[PBE] 3C-CSi (space group F-43m), (110) surface plane, hydrogen-terminated film, 15.5 Å thick: slab thickness between the outermost non-H nuclei = 13.94 Å, smallest separation between two non-hydrogen atoms = 1.879 Å
[PBEsol] NiAs-type AlAs (space group P6_3/mmc), (11-20) surface plane, d_slab = 7.5 Å: average nearest-neighbour interatomic distance = 2.583 Å, film thickness (nucleus to nucleus) = 6.982 Å, shortest nearest-neighbor distance = 2.579 Å
[PBEsol] orthorhombic SnTi2Zn (space group Pmmm), (110) surface plane, d_slab = 7.1 Å: average nearest-neighbour interatomic distance = 2.756 Å, film thickness (nucleus to nucleus) = 5.400 Å, shortest nearest-neighbor distance = 2.721 Å
[r2SCAN] MgCdSe2 (space group R3m), neutral Cd-on-Mg antisite, 28-atom cell: mean radial displacement of the defect's first coordination shell (positive outward) = 0.071 Å, largest displacement of a host atom = 0.075 Å
[PBE] rhombohedral Co2Mo3Ta3W (space group R3): total magnetic moment per atom = 0.36 μB/atom
[r2SCAN] monoclinic S5Se3Sn2Zr2 (space group Cm), neutral point defect Se_Sn (next to 4 S and 2 Se), 24 atoms/cell: theoretical largest energy gap near the Fermi level = 0.337 eV, theoretical E_LUMO − E_HOMO = 0.337 eV
[PBEsol] monoclinic AlAs4Ga4Sb (space group Cm): volume per atom = 23.8 A^3/atom
[PBEsol] rhombohedral Sb (space group R-3m), (0001) surface, 3.7 Å film: ionization potential = 5.13 eV
[SevenNet-l3i5 (machine-learned potential)] tetragonal O2Si (space group I-4), neutral point defect v_Si, O-rich case, periodic cell with 36 atoms (remark: doubtful): energy of formation = 5.64 eV
[PBE+D3] BiSbSeTe2 (space group R3m), sheet, 2 layers (remark: doubtful): EA = 4.43 eV
[PBE] trigonal AlIn2N6Sc3 (space group P3m1), neutral point defect v_N (site 4 of 6), 36 atoms/cell (remark: doubtful: the moment doesn't fit the electron count, so bands are partly filled on this k-mesh): total magnetization of the cell = 0.875 Bohr magnetons, largest single-site spin moment (m_max) = 0.097 Bohr magnetons
[PBE] Se2Sn, 2D sheet: EA = 5.27 eV
[WC] 1T-NbS2: density of states within about 0.4 eV of the Fermi energy = 0.534 states/eV per atom
[PBEsol] chalcopyrite-type Sb2SnZn, (110) surface plane, d_slab = 8.9 Å: ionization potential = 4.51 eV
[PBE+D3(BJ)] monoclinic S7Sn2TeTi2 (space group Pm), neutral point defect S_Sn (site 2 of 2), 24 atoms/cell: mean radial displacement of the defect's first coordination shell (positive outward) = -0.099 Å, largest displacement of a host atom = 0.128 Å
[PBE] CNbTa, film with its surfaces parallel to the (11-20) planes, ≈9-Å-thick layer: E_vac − EF = 3.52 eV